Calculated properties

Sn2NiAg5 in Pm / r2SCAN / density of electronic states g(E) within roughly 0.2 eV on either side of the Fermi level: 0.364 states/eV per atom
Zr6AlSiC4 in P-6m2 / optB88-vdW / density of electronic states g(E) within roughly 0.4 eV on either side of the Fermi level: 0.292 states/eV per atom
rock-salt YN in Fm-3m / LAK / calculated VBM–CBM gap: 0.82 eV [experimental value: band gap = 1.5 eV]
Li2Co3F8 in R-3m / rev-vdW-DF2 / E_form: -2.12 eV atom⁻¹
AgTi2 in I4/mmm, lattice fixed to that of Zr2Ag / r2SCAN (remark: doubtful) / density of electronic states g(E) within roughly 0.2 eV on either side of the Fermi level: 0.607 states/eV per atom
Si3C2Ge in Pmm2 / PBE+D3(BJ) / density of electronic states g(E) within roughly 0.4 eV on either side of the Fermi level: 0.136 states/eV per atom
Ti2ZrBa3O9 in Amm2, -1% equibiaxial strain in (001) / HSE06+D3(BJ)-ATM / calculated VBM–CBM gap: 3.61 eV
Nb2TaCN2 in P-6m2 / MACE-MPA-0 (machine-learned potential) / G_Hill: 115.7 GPa / E_VRH: 310.5 GPa / C11: 531.9 GPa / C12: 251.2 GPa / C13: 204.3 GPa / C33: 559.9 GPa